Computed values

Mg2NiPtSn2 (P-4m2, #115) by DFT-r2SCAN => volume-normalized absorption cross-section of a small spherical particle in water, averaged over λ = 700–1350 nm 3.7 μm² per μm³, volume-normalized absorption cross-section of a small spherical particle in water, averaged over λ = 400–700 nm 32.4 μm² per μm³
K2CdF4 (I4/mmm, #139) by DFT-r2SCAN => high-frequency dielectric constant ε_∞ (r2SCAN) 2.06